beta-silicon nitride, As_{N} defect, nitrogen site having 3 silicon neighbours, mean distance 1.74 Å, excess of spin-up over spin-down worth 1 μB at charge -1 and 0 μB at charge -2, charge -2 relaxed to a metastable form
functional: r2SCAN
remark: one charge is never the lowest (negative U); such values missed their lab check
FWHM at 0 K of the luminescence from hole capture by a centre of charge -2: 0.72 eV

HfZrO4 (HZO) [Pc], Ga_{Hf} defect, total magnetic moment 0 μB for q = -1 and 1 μB for q = -2
functional: DD-r²SCAN
remark: one charge is never the lowest (negative U); the host also self-traps holes; such values missed their lab check
FWHM at 0 K of the luminescence from hole capture by a centre of charge -2: 0.52 eV

monoclinic HfO2 [P21/c], vanadium (V, which isn't a vacancy) on Hf's site, net spin 0 μB at charge +1 and 1 μB at charge 0
functional: r2SCAN
remark: such values missed their lab check
free-to-bound emission linewidth at 0 K (electron capture in charge state +1): 0.53 eV

diamond cubic silicon [Fd-3m], Rh_{Si} defect, total magnetic moment 0 μB for q = +1 and 1 μB for q = 0
functional: DD-r²SCAN
remark: such values missed their lab check
free-to-bound emission linewidth at 0 K (electron capture in charge state +1): 0.12 eV
FWHM at 0 K of the luminescence from hole capture by a centre of charge 0: 0.12 eV

alpha-alumina [R-3c], P_{O} defect, total magnetic moment 0 μB for q = +1 and 1 μB for q = 0
functional: r2SCAN
remark: a lower electronic state was found; such values missed their lab check
free-to-bound emission linewidth at 0 K (electron capture in charge state +1): 0.83 eV
FWHM at 0 K of the luminescence from hole capture by a centre of charge 0: 0.55 eV

zincblende SiGe, Re_{Si} defect, ordered-alloy cell, N↑ − N↓ equivalent to 1 μB with defect charge 0 and 0 μB with defect charge -1
functional: HISS
remark: such values missed their lab check
free-to-bound emission linewidth at 0 K (electron capture in charge state 0): 0.09 eV
FWHM at 0 K of the luminescence from hole capture by a centre of charge -1: 0.09 eV

4H-silicon carbide, nearest-neighbor As_{Si}–Vac_{C} pair, on a hexagonal Si lattice site and a quasi-cubic C lattice site, total spin moment 1 μB in the 0 charge state and 0 μB in the -1 charge state
functional: r2SCAN
remark: such values missed their lab check
FWHM at 0 K of the luminescence from hole capture by a centre of charge -1: 0.34 eV

bixbyite indium oxide, Mo_{In} defect, In site type: 6 × O at mean 2.19 Å, spin polarization 0 μB at q = +3 and 1 μB at q = +2
functional: HISS
remark: the host also self-traps holes; such values missed their lab check
FWHM at 0 K of the luminescence from hole capture by a centre of charge +2: 0.50 eV

wurtzite GaN [P63mc], interstitial Ni, net spin 1 μB at charge +1 and 0 μB at charge 0
functional: r2SCAN
remark: such values missed their lab check
FWHM at 0 K of the luminescence from hole capture by a centre of charge 0: 0.34 eV

monoclinic zirconia [P21/c], W_{Zr} defect, total magnetic moment 0 μB for q = +2 and 1 μB for q = +1
functional: HISS
remark: the host also self-traps holes; such values missed their lab check
FWHM at 0 K of the luminescence from hole capture by a centre of charge +1: 0.57 eV

β-gallium oxide [C2/m], As_{O} defect, O site type: 3 × Ga at mean 1.91 Å, spin polarization 1 μB at q = 0 and 0 μB at q = -1
functional: r2SCAN
remark: one charge is never the lowest (negative U); the host also self-traps holes; such values missed their lab check
FWHM at 0 K of the luminescence from hole capture by a centre of charge -1: 0.45 eV

α-quartz SiO2 [P3221], Pt on Si's site, net spin 1 μB at charge +1 and 2 μB at charge 0
functional: DD-r²SCAN
remark: the spin is unsure; such values missed their lab check
free-to-bound emission linewidth at 0 K (electron capture in charge state +1): 0.61 eV
FWHM at 0 K of the luminescence from hole capture by a centre of charge 0: 0.56 eV